With r2SCAN+rVV10, we obtain for polar orthorhombic (Pca21) HfO2 ((111) film at -3% biaxial strain) a volume per cation site of 31.93 Å³, a mean polar displacement of the anions from their fluorite sites of 0.305 Å and a mean in-plane stress (positive if tensile) of -14.4 GPa.

With r2SCAN+rVV10, we obtain for Zn-Si co-doped wurtzite AlN with 4.17% Zn and 4.17% Si on the cation sites (stress-free, one quasi-random Al44Zn2Si2N48 cell, lowest unconstrained path found for polarization reversal in 48 formula units) a volume per cation site (at the transition state) of 21.16 Å³, a c/a ratio (at the transition state) of 1.622 and a calculated band gap (at the transition state) of 3.89 eV.

Calculations on wurtzite AlN with Lu on 8.33% of the cation sites ((0001) film at +2% biaxial strain, one quasi-random Al44Lu4N48 cell, lowest unconstrained path found for polarization reversal in 48 formula units) with r2SCAN+rVV10 yield a volume per cation site (at the transition state) of 22.32 Å³, a c/a ratio (at the transition state) of 1.545 and a calculated band gap (at the transition state) of 3.73 eV.

Calculations on Hf0.5Zr0.5O2 (polar orthorhombic Pca2₁) doped with Ni on 9.38% of the cation sublattice and charge-balanced by vacancies on 4.69% of O sites (stress-free, one quasi-random Zr15Hf14Ni3O61 cell, uniform polarization reversal through the tetragonal structure) with r2SCAN+rVV10 yield a volume per cation site (at the transition state) of 33.19 Å³ and a calculated band gap (at the transition state) of 1.36 eV.

With r2SCAN+rVV10, we obtain for Ce-doped tetragonal HfO2 (P42/nmc) with 6.25% of the cation sites substituted (stress-free, one quasi-random Hf30Ce2O64 cell) a volume per cation site of 33.38 Å³.

With r2SCAN+rVV10, we obtain for AlN (wurtzite), Ge content 6.25% of cation sites, compensating cation vacancies 2.08% of cation sites (stress-free, one quasi-random Al44Ge3N48 cell) a volume per cation site of 20.84 Å³, a c/a ratio of 1.602 and a mean internal parameter u of 0.3828.

Calculations on Mg-Zr co-doped wurtzite AlN with 8.33% Mg and 8.33% Zr on the cation sites ((0001) film at -3% biaxial strain, one quasi-random Al40Mg4Zr4N48 cell) with r2SCAN+rVV10 yield a volume per cation site of 20.98 Å³, a c/a ratio of 1.660, a mean internal parameter u of 0.3762 and a mean in-plane stress (positive if tensile) of -13.7 GPa.

Calculations on charge-compensated Ga-doped tetragonal Hf0.5Zr0.5O2 (P42/nmc) with Ga on 6.25% of cation sites and vacancies on 1.56% of O sites (clamped to the polar phase's (001) plane at 0% biaxial strain, in its own lowest orientation, one quasi-random Hf15Zr15Ga2O63 cell) with r2SCAN+rVV10 (remark: the tetragonal cell is distorted, and is tetragonal only on average) yield a volume per cation site of 33.36 Å³ and a mean in-plane stress (positive if tensile) of 0.6 GPa.

With r2SCAN+rVV10, we obtain for polar orthorhombic (Pca21) ZrO2 with Mg on 3.12% of the cation sites and compensating vacancies on 1.56% of the O sites ((111) film at +2% biaxial strain, one quasi-random Zr31MgO63 cell, uniform polarization reversal with the polar and spacer layers swapping roles) a volume per cation site (at the transition state) of 34.52 Å³ and a calculated band gap (at the transition state) of 4.25 eV.

With r2SCAN+rVV10, we obtain for vacancy-compensated Ca-doped wurtzite AlN (Ca on 18.8% of cation sites, vacancies on 6.25% of N sites) (stress-free, one quasi-random Al39Ca9N45 cell) a volume per cation site of 22.60 Å³, a c/a ratio of 1.542 and a mean internal parameter u of 0.4086.

Calculations on HfO2 (polar orthorhombic Pca2₁) doped with In on 6.25% of the cation sublattice and charge-balanced by vacancies on 1.56% of O sites (stress-free, one quasi-random Hf30In2O63 cell, uniform polarization reversal with the polar and spacer layers swapping roles) with r2SCAN+rVV10 (remark: another path to the same state is lower) yield a volume per cation site (at the transition state) of 35.42 Å³ and a calculated band gap (at the transition state) of 3.85 eV.

With r2SCAN+rVV10, we obtain for Hf0.5Zr0.5O2 (polar orthorhombic, No. 29) doped with Al and Ta on 6.25% and 6.25% of the cation sites respectively (stress-free, one quasi-random Hf14Zr14Al2Ta2O64 cell, uniform polarization reversal with the polar and spacer layers swapping roles) (remark: another path to the same state is lower) a volume per cation site (at the transition state) of 34.93 Å³ and a calculated band gap (at the transition state) of 4.48 eV.